Calculated properties

Crystal; Space group; Case; Theory; Result
tetragonal TiCoCu2; P4mm, No. 99; (001) in-plane biaxial strain of +1%; r2SCAN; "total DOS at the Fermi energy 0.454 states/eV per atom; mean Fermi speed 3.507 10⁵ m/s"
hexagonal LiAg3; P63/mmc, No. 194; +3% biaxial strain parallel to (0001), zero out-of-plane strain; PBE; "total DOS at the Fermi energy 0.303 states/eV per atom; total energy per atom referenced to zero strain 15.47 meV atom⁻¹; mean in-plane stress σ∥ (positive = tensile) 4.356 GPa"
tetragonal Mn6AuGaC2; P4/mmm, No. 123; -; PW91; "total DOS at the Fermi energy 0.611 states/eV per atom; spin polarization near EF -41.91 %; highest spin magnetic moment among all atomic sites 3.062 μ_B"
orthorhombic Rb2NbPAs; Immm, No. 71; lattice parameters set to Rb2VPAs values; PBE; total DOS at the Fermi energy 1.765 states/eV per atom